Simulation summary

Calculations on Ga8Zn16PO16N7 [Pm] with B3LYP yield a calculated energy gap including spin-orbit interaction of 2.38 eV, a volumetric mass density of 5.53 g/cm^3 and a formation energy with respect to competing phases of 44 meV atom⁻¹.

Calculations on Li6Co5P8O28 [P-1] with r2SCAN+U yield a bulk modulus B of 91 GPa.